At the SCAN level, IrPdGe$_{4}$ in P4/mmm (on the lattice of IrNiGe4) shows a density of states within about 0.2 eV of the Fermi level of 0.221 states/eV per atom. According to mBEEF, HfTi4ZrN6 in P4/mmm (remark: doubtful: it includes the strain energy of another functional's geometry) has an energy of formation of -1.8 eV per atom.